First-principles data

crystal & space group & case & theory & result \\
\hline
Cs10Rb2TiPb5Sn3S4 & P21/m & - & HSE06 & calculated E_g (direct) 1.61 eV \\
Zn4PF5 & Cmcm & - & r²SCAN+rVV10 & average volume per atom 14.0 Å^3/atom \\
orthorhombic Cu3Ge & - & non-spin-polarized & r²SCAN+rVV10 & ΔH_f 0.00 eV/atom \\
Ni17La2(10-11) surface & R-3m & - & r²SCAN & work function 3.66 eV \\
Zn3Al2SiO8 & C2/m & - & r²SCAN & mass density 5.02 g cm⁻³; energy relative to competing phases 74 meV per atom; cohesive energy (E_coh) 5.27 eV/atom \\
nevskite (BiSe) & - & - & r²SCAN+rVV10 & G 19 GPa; E 48 GPa \\
Cu2PdGeO5 & Pmma & - & r²SCAN & calculated E_g (direct) 0.40 eV \\
thiospinel Cr4FeCuS8 & - & - & DFT (HSE06) & HSE06 starting-point band gap for G0W0 1.04 eV \\